DFT results

r2SCAN+rVV10 predicts that the (001) facet of ordered PbS0.5Te0.5 (C2/m, monoclinic) (21.5 Å film) has a CBM depth below vacuum of 3.52 eV.
TM gives the (10-11) facet of V2S3 (R-3c, rhombohedral) (4.6 Å film) a WF of 5.05 eV.
PBEsol gives the neutral O interstitial (O_i) in ScGa3Al2N6 (P-4m2, tetragonal) (48-atom cell) a calculated largest eigenvalue gap in the neighborhood of the Fermi level of 2.413 eV and a calculated highest occupied to lowest unoccupied eigenvalue gap of 2.413 eV.
r²SCAN predicts that an I substitutional on Te (I_Te) in La2PTe (R-3m, rhombohedral) (1 in 7) has an electronic DOS in a window of about ±0.4 eV centered on the Fermi energy of 0.424 states/eV per atom.
PBEsol predicts that BaNi2SnSb (P4/nmm) (remark: without LO-TO splitting) has a highest Γ-point phonon frequency of 189 cm^-1.
PBEsol gives Hf4In2BN (P-3m1, trigonal) an enthalpy of formation of -0.79 eV/atom.
PET-OMat-S (machine-learned potential) predicts that Ba3In2Ge4 (C2/m, monoclinic) (remark: without LO-TO splitting) has a highest Γ-point phonon frequency of 177 cm^-1.
vdW-DF-cx gives the (10-10) facet of Au7Cu2 (P-62m, hexagonal) (13.3 Å film) a WF of 5.23 eV.